DFT results

Compound	Space group	Case	Functional	Holes' deformation potential [eV]
orthorhombic MgCd3Sb8 (magnesium cadmium antimonide)	C222, #21	temperature: 600, bands: hse06, carriers: holes, doping: 19	strained cells' levels (r²SCAN, without spin-orbit coupling)	1.2